ZnSe, film with its surfaces parallel to the (10-10) planes, about 14 Å thick, with S for the outermost Se / HSE06@PBE / calculated direct band gap: 2.769 eV
B4N3As in Pmm2, Ge at the B position (next to 4 N), 6.25% Ge / DFT-PBEsol (remark: doubtful) / mean density of states in a window of roughly ±0.4 eV centred on E_F: 0.073 states/eV per atom
TaVC in P3m1 / DFT-r2SCAN / mean density of states in a window of roughly ±0.4 eV centred on E_F: 0.408 states/eV per atom
NbWSe4 in C2/m, sheet, 1 layer / PBE+D3(BJ) / workfunction: 5.31 eV